[r2SCAN+rVV10] Ge2RuNbO6 [R3]: crystallographic density Dx = 5.244 g/cm³, mean nearest-neighbor separation = 1.922 Å, cell length a = 4.892 Å, lattice constant c = 19.95 Å, average of the 6 shortest interatomic distances from the Ru site = 2.035 Å
[PBEsol] lithium metaborate (LiBO₂) [Cc] (remark: without LO-TO splitting): maximum zone-center phonon frequency (no LO-TO splitting) = 1471 cm-1
[HISS] ordered Sn₂ZnS₁.₅Se₁.₅ [P3m1]: theoretical minimum direct band gap = 1.447 eV, directionally averaged hole effective mass (harmonic mean) = 0.381 m0
[vdW-DF-cx] Heusler MnFe₂Si: E_form = -0.39 eV per atom
[LDA] Ba₃MgO (barium magnesium oxide) [Pm3̄m], -2% equibiaxial strain in (001): average DOS within approximately ±0.2 eV of the Fermi level = 0.975 states/eV per atom, ΔE vs. the undeformed cell = 2.854 meV per atom, mean in-plane stress σ∥ (positive = tensile) = -0.881 GPa
[PBEsol] Mo2Al [I4/mcm]: C33 = 355.2 GPa, C44 = 116.5 GPa, isotropically averaged Drude plasma energy = 3.896 eV, ħω_p,ab = 3.109 eV, Drude plasma energy ħω_p along the c axis = 5.119 eV, ρ0λ averaged over transport directions = 11.77 10⁻¹⁶ Ω m²
[SevenNet-0 (machine-learned potential)] Rb₂PdF₃Br [Amm2]: GH = 8.18 GPa, Hill-averaged Young's modulus = 21.13 GPa, VRH Poisson's ratio = 0.291, longitudinal sound speed in the polycrystalline material = 2.631 km/s, polycrystalline shear wave velocity = 1.428 km/s, elastic Debye temperature θD = 163.3 K
[PBEsol+DMFT] pyrite-type ruthenium ditelluride, at 2 GPa: largest local d moment surviving at long times in the paramagnet = 0.000 μ_B, maximum equal-time d-shell moment = 1.331 μ_B
[MACE-MPA-0 (machine-learned potential)] SrAs₂ (strontium arsenide) [P2₁/m] (remark: without LO-TO splitting): maximum zone-center phonon frequency (no LO-TO splitting) = 191 cm-1
[r2SCAN] Si₃C [P4̄m2], -0.8% equibiaxial strain in (001) (remark: doubtful): resistivity ρ at 300 K = 58.4 μΩ cm
[optPBE-vdW] MgCd2Zn2O5 [R3m], +2% biaxial strain in the (10-10) plane: theoretical minimum direct band gap = 0.274 eV
[MACE-MPA-0 (machine-learned potential)] BaAgBSe₃ [C2/m], at 6 GPa (remark: without LO-TO splitting): maximum zone-center phonon frequency (no LO-TO splitting) = 711 cm-1
[PBEsol+D3] ordered Cs₀.₅Rb₀.₅HCl₂ [I422] (remark: doubtful): directionally averaged hole effective mass (harmonic mean) = 1.292 m0
[LDA] Ti-V-Ni-Zn compound TiV₃NiZn [I4/mmm] (remark: doubtful: it includes the strain energy of another functional's geometry): ΔE_mix vs. P4/mmm Ti₄NiZn and P4/mmm V₄NiZn = 46.05 meV per atom
[GAM] HfNi₂Ge (hafnium nickel germanide) [P6₃/mmc]: cell volume per atom = 14.2 Å³ per atom
[PBEsol] Cd2Al [P-62m]: compression modulus = 58 GPa